Computed values

a-Ga-Zn-O (cation ratio Ga:Zn = 1:1), Zn atom (bonded to 4 O; 3.66 Å from the defect) at an O vacancy (charge +2; the missing O was bonded to 2 Ga and 2 Zn; nearest metals Ga at 1.8 Å, Ga at 2.0 Å, Zn at 2.1 Å, Zn at 2.6 Å and Zn at 3.4 Å) by DFT-r2SCAN (remark: not checked against measurements; a learned potential made the glass; without the cell's charged background, about 0.2 eV higher per unit of positive charge; with the core hole its sign may differ) -> Zn 1s binding energy shift without final-state effects, relative to the Zn average in the defect-free film 0.27 eV, initial-state ΔBE(Zn 1s) vs. the same atom without the defect 0.15 eV